crystal & symmetry & case & theory & remark & hole eff. mass (directional harmonic avg.) [m_e] \\
\hline
Mg$_2$HgZn$_2$Te$_5$ & I$\bar{4}$m2, no. 119 & - & r²SCAN-L & - & 0.330 \\
CTe$_2$ & Pbcn, no. 60 & +1.2% isotropic strain within the (001) plane & HSE06+D3 & doubtful & 0.527 \\